the reaction MoH2Cp2(g) + 2 NH3(g) → Mo(s) + 4 C2H4(g) + 2 HCN(g) by r²SCAN+rVV10//rev-vdW-DF2 (remark: this method missed its lab check, putting depositions too far uphill) -> E_elec(products) − E_elec(reactants) 4.46 eV, reaction free energy at 200 °C with each gas at 1 bar 1.65 eV, reaction free energy at 300 °C with each gas at 1 bar 1.11 eV, reaction free energy at 400 °C with each gas at 1 bar 0.57 eV
solid ruthenium formation via RuCl4(g) + 2/3 B2H6(g) → Ru(s) + 4/3 BCl3(g) + 2 H2(g) by rev-vdW-DF2 (remark: this method missed its lab check, putting depositions too far uphill) -> E_elec(products) − E_elec(reactants) -3.78 eV, reaction free energy at 200 °C with each gas at 1 bar -4.81 eV, reaction free energy at 300 °C with each gas at 1 bar -4.98 eV, reaction free energy at 400 °C with each gas at 1 bar -5.14 eV
reaction 1/2 [RhCl(PF3)2]2(g) + 1/4 N2H4(g) → Rh(s) + 2 PF3(g) + 1/4 N2(g) + HCl(g) by rev-vdW-DF2 (remark: this method missed its lab check, putting depositions too far uphill) -> E_elec(products) − E_elec(reactants) 1.00 eV, reaction free energy at 200 °C with each gas at 1 bar -1.10 eV, reaction free energy at 300 °C with each gas at 1 bar -1.48 eV, reaction free energy at 400 °C with each gas at 1 bar -1.85 eV
the reaction Ir(EtCp)(chd)(g) + 9/2 CH3CH(CH3)OH(g) → Ir(s) + 9/2 CH3C(CH3)O(g) + 13/2 C2H4(g), chd: 1,3-cyclohexadiene by RPBE//rev-vdW-DF2 (remark: this method missed its lab check, putting depositions too far uphill) -> E_elec(products) − E_elec(reactants) 2.55 eV, reaction free energy at 200 °C with each gas at 1 bar -3.02 eV, reaction free energy at 300 °C with each gas at 1 bar -4.03 eV, reaction free energy at 400 °C with each gas at 1 bar -5.04 eV
the reaction Pt(CH2CHCH2)2(g) + H2(g) → Pt(s) + 2 CH3CHCH2(g) by optB88-vdW//rev-vdW-DF2 (remark: this method missed its lab check, putting depositions too far uphill) -> E_elec(products) − E_elec(reactants) -1.96 eV, reaction free energy at 200 °C with each gas at 1 bar -2.09 eV, reaction free energy at 300 °C with each gas at 1 bar -2.16 eV, reaction free energy at 400 °C with each gas at 1 bar -2.21 eV